* non-crystalline In–Ga–Zn oxide with [In]:[Ga]:[Zn] = 1:1:2, O atom (bonded to 1 In and 3 Zn; 3.68 Å from the defect) at an O vacancy with one H 2.1 Å away (charge -1; as H on metal; the missing O was bonded to 2 Ga and 1 Zn; the metals nearest to the vacant site are Ga at 1.4 Å, Ga at 1.4 Å, Zn at 2.1 Å, In at 3.1 Å and Zn at 3.1 Å): HSE06 on r2SCAN geometries (remark: such values missed their lab check; a learned potential made the glass; metals trap two of the electrons, and in HSE06 such forms are almost never as stable as charge +1) ¹⁷O C_Q -3.31 MHz
* amorphous MgSiO3, reaction Si-O + HBr → Si-Br + H-O of one molecule with one Si-O bond, at one 1.64 Å bond picked for a low transition state, with the attacked Si bonded to 4 O, and the leaving O to 1 Si and 2 Mg at angles of 116° and 134° to the bond, at the transition state: r2SCAN+rVV10 (remark: a learned potential made the glass; other bonds change too; the highest of 2 saddles; a higher saddle may lie on the way) imaginary vibrational frequency with the remaining glass atoms frozen 164 cm⁻¹, Si–O distance for the scissile bond (attacked to departing atom) 1.64 Å, r(Si_attacked–Br_molecule) 3.34 Å, r(Br_mol···H_transferred) 1.44 Å, distance between the leaving O and the transferred H 2.02 Å
* bixbyite In2O3, substitutional Mg impurity at the In site complexed with a substitutional Hf impurity at the In site, charge +1, spin 1/2, on the In site with 6 O at a mean 2.18 Å and the In site with 6 O at a mean 2.19 Å, about C1 symmetry, nucleus: Mg with 6 O at 2.12 to 2.20 Å, part of the defect, 2.18 Å from the atom with the most spin: DFT-HSE06 (remark: the isotropic part lacks core polarization) magnesium-25 hyperfine interaction along the principal axis of weakest coupling 1.57 MHz, intermediate-magnitude principal value of the ²⁵Mg hyperfine tensor 2.25 MHz, largest-magnitude ²⁵Mg A-tensor eigenvalue 2.25 MHz
* PtAl2 (space group Fm-3m), fluorite-type structure, in compression along [111], other stresses relaxed: DFT-r2SCAN (remark: past the first instability in r2SCAN) E_strain at 20% compressive strain 350.4 meV atom⁻¹, E_strain at 22% compressive strain 428.2 meV atom⁻¹, E_strain at 24% compressive strain 509.3 meV atom⁻¹
* In at the Σ7 (321)[-111] symmetric tilt grain boundary in bcc Mo, one solute per 0.93 nm² of boundary area: RPBE (remark: the same calculation in r2SCAN missed its lab check) ΔE_seg for the most stable segregation site, bulk Mo substitutional reference (negative = attractive) -0.94 eV
* a-In-Zn-O (cation ratio In:Zn = 1:2), Zn atom (with a share of the trapped electrons; neighbours O at 1.91 and 1.98 Å; nearest metal Zn at 2.46 Å; 1.92 Å from the defect) at an O vacancy holding one H (charge -1; as H on metal; the missing O was bonded to 5 Zn; nearest metals Zn at 1.8 Å, Zn at 1.9 Å, Zn at 2.1 Å, Zn at 2.2 Å and Zn at 2.3 Å): HSE06 on r2SCAN geometries (remark: such values missed their lab check; a learned potential made the glass; it may ionize in a larger cell; metals trap two of the electrons, and in HSE06 such forms are almost never as stable as charge +1) C_Q (e²qQ/h) of ⁶⁷Zn 42.8 MHz, electric-field-gradient (EFG) asymmetry η 0.57
* gas-phase dissociative electron attachment e⁻ + Cr(CO)5(SMe2) → Cr(CO)4(SMe2)⁻ + CO: PBE0-D3(BJ)//ωB97X-D3(BJ) (remark: not checked against measurements) minimum energy thermochemically required for the reaction at 0 K 0.26 eV
* zinc-blende ZnS (space group No. 216), substitutional Si impurity at the Zn site: r2SCAN with HSE06 band edges (remark: such peaks were too low in GaN) free-to-bound emission peak (radiative hole capture, initial q = 0) 0.89 eV
* NbSi2 (space group No. 180), interstitial Cd diffusion: DFT-r2SCAN μ(Cd) at the transition state 0 μB, V_rel (saddle point) 26.9 Å3, d_min(Cd-Si) at the TS 2.35 Å, d_min(Cd-Nb) at the TS 2.62 Å
* BeTe(111) (space group No. 216), asymmetric Be/Te-terminated (1×1) slab, 19.6 Å thick, cut across a 2.45 Å interlayer gap and relaxed: DFT-r2SCAN (remark: may depend on the slab's thickness) work function Φ (on the side cut with Be outermost) 3.1 eV, work function Φ (on the side cut with Te outermost) 6.6 eV
* Ru(10-10) + 8.7 Cl/nm² (adsorbed on the bare surface), removal of one surface atom as RuCl3(g), 0.92 nm^2 surface supercell: r2SCAN+rVV10 (remark: not checked against measurements; an upper bound; its electronic state is in doubt; r2SCAN+rVV10's magnetism here may be an artefact) minimum removal energy over the sites sampled, any ligands coming from the surface 7.95 eV
* non-crystalline In–Ga–Zn oxide with [In]:[Ga]:[Zn] = 5:1:6, O atom (bonded to 2 In and 2 Zn at 1.94 to 2.15 Å), non-defective cell, melt-quench realization 6: HSE06 on r2SCAN geometries (remark: such values missed their lab check; a learned potential made the glass) ¹⁷O C_Q -3.46 MHz
* Bi at the coincidence interface of Mo(110) with O-terminated α-quartz SiO2(0001), substituting on the most compressed Mo site, one solute atom per 1.19 nm², matched at 17:6 surface cells, rotated by 4.7°, SiO2 strained by -0.9% and -4.3%: DFT-r2SCAN (remark: not checked against measurements; an idealized interface, with no sites tried inside the SiO2; the partner has distorted) segregation energy relative to a substitutional site in bulk Mo (negative = favorable segregation) -0.88 eV
* polar orthorhombic (Pca21) ZrO2 with Ca on 6.25% of the cation sites and Ta on 12.5% of the cation sites, stress-free, one quasi-random Zr26Ta4Ca2O64 cell, uniform polarization reversal with the polar and spacer layers swapping roles: DFT-r2SCAN (remark: not checked against measurements) E_reversed − E_initial (dopants fixed in place) 4.7 meV per formula unit, P_s along c (ΔP/2) 49.5 μC/cm²
* RuO2 (space group No. 136), one B atom captured by the O monovacancy, boron with 4 O in its first coordination shell: r2SCAN+rVV10 on rescaled r2SCAN geometries (remark: not checked against measurements; run without spin, though r2SCAN would give the crystal moments) binding energy E_b between the vacancy and the B interstitial (zero-point vibrations omitted, positive if binding is favourable) 0.15 eV, E_b(B–vacancy) for interstitial B (positive = bound, incl. r²SCAN ZPE) 0.15 eV
* 3C-SiC (space group No. 216), substitutional I impurity at the C site, in the q = +3 charge state: PBEsol (partly with r2SCAN force constants) + T-matrix (remark: not checked against measurements; the defect's scattering is probably a little low; a charged defect's resonance can depend on the cell's size; from a small supercell, whose images affect the defect strongly) lowest resonance frequency of phonon scattering from scattering phase shifts, sharp and broad resonances alike 3.7 THz
* HfO2(001) (monoclinic, hydroxylated, bridging OH at 7.6 nm⁻²), surface Hf atom (bonded to 6 O, and to O of the adsorbate; 1.1 Å below the adsorbate-free surface's top heavy atom) beside reacted HCOOH (split into CHO2 (on Hf) and H (on O)), coverage = 0.95/nm2: PBEsol ΔSCF on r2SCAN+rVV10 geometries (remark: its lab check passed, but had no case like this; other products may be lower; less sure for a transition metal in a compound) XPS chemical shift of Hf 4f7/2 from the substrate component 0.40 eV
* diamond cubic Si (space group Fd-3m), Au on Si's site next to interstitial Mn, charge +1, spin 3/2, about C3v symmetry, nucleus: Si with 4 Si at 2.35 to 2.37 Å, 6.08 Å from the atom with the most spin, mean of 6 alike: PBEsol on HSE06 geometries (remark: may be spin-contaminated; sensitive to the k-mesh; the isotropic part lacks core polarization) isotropic hyperfine constant a(²⁹Si) 2.89 MHz, axial spin-dipolar term b of the ²⁹Si A-tensor (A∥ = a_iso + 2b) 0.81 MHz
* a-In-Ga-O (cation ratio In:Ga = 1:5), O atom (bonded to 2 In and 1 Ga; 3.21 Å from the defect) at interstitial H (charge +1; as a hydroxyl; nearest metals Ga at 2.5 Å, Ga at 2.6 Å, In at 2.8 Å, Ga at 2.8 Å and Ga at 2.8 Å): HSE06 on r2SCAN geometries (remark: such values missed their lab check; a learned potential made the glass; includes a lasting rearrangement of the glass) ¹⁷O C_Q 4.83 MHz
* single Cr adatom on the Ir(100) surface: DFT-PBEsol (remark: the same calculation in r2SCAN+rVV10 missed its lab check on barriers; functionals disagree on its spin) lowest hopping diffusion barrier 0.886 eV
* a-In-Ga-O (cation ratio In:Ga = 1:2), Ga atom (bonded to 4 O; to 5 O without the defect; 2.42 Å from the defect) at an O vacancy holding one H (charge +1; as H on metal; the missing O was bonded to 1 In and 2 Ga; nearest metals Ga at 1.7 Å, In at 2.2 Å, Ga at 2.4 Å, In at 3.2 Å and Ga at 3.6 Å): LAK on r2SCAN geometries (remark: such values missed their lab check; a learned potential made the glass) quadrupole interaction constant C_Q of the ⁷¹Ga nucleus 18.8 MHz
* non-crystalline In–Ga–Zn oxide with [In]:[Ga]:[Zn] = 1:3:2, O atom (bonded to 1 In and 3 Zn; 3.84 Å from the defect) at interstitial H (charge -1; as a hydroxyl; nearest metals Ga at 2.3 Å, Zn at 2.5 Å, Zn at 3.0 Å, In at 3.2 Å and Zn at 3.4 Å): DFT-r2SCAN (remark: not checked against measurements; a learned potential made the glass; metals trap two of the electrons, and in HSE06 such forms are almost never as stable as charge +1; without the cell's charged background, about 0.2 eV higher per unit of positive charge; with the core hole its sign may differ) O 1s BE shift (initial state only) vs. mean O BE of the defect-free film -0.13 eV, initial-state chemical shift of the O 1s XPS binding energy from the same atom's defect-free value 0.00 eV
* α-cristobalite-type SiO2(101) with a surface OCH3 concentration of 4.9 × 10¹⁸ m⁻², O atom (in HO2; bonded to O, and to C of the surface) of reacted O2 (turned into HO2 (with H from the slab, on C)), coverage = 0.61/nm2: r2SCAN ΔSCF on r2SCAN+rVV10 geometries (remark: its lab check passed, but had no case like this; other products may be lower; less sure, as electrons probably drifted into a level that the hole pulls down) O 1s core-level binding energy (CLBE, from the surface's pre-adsorption vacuum level, aligned to one measured peak) 538.76 eV, XPS chemical shift of O 1s from the substrate component 1.91 eV, relaxation contribution to the O 1s chemical shift with respect to the substrate peak 0.14 eV
* alpha-Al2O3 (space group No. 167), substitutional Y impurity at the Al site complexed with a substitutional Y impurity at the Al site, most favourable atomic arrangement for each defect charge: DD-r2SCAN (remark: the supercell may bias an open shell's anisotropy; not checked against measurements) slope of defect formation energy vs. (001) biaxial tensile strain, charge state -1, Fermi level at VBM -1026 meV/%, strain derivative of the defect formation energy for uniaxial stress along [100] (tensile strain positive), charge state -1, E_F at the VBM, minimum over defect orientations -424 meV/%, max. dE_f/dε over orientations (uniaxial stress ∥ [100], tensile ε > 0, q = -1, E_F = E_VBM) -299 meV/%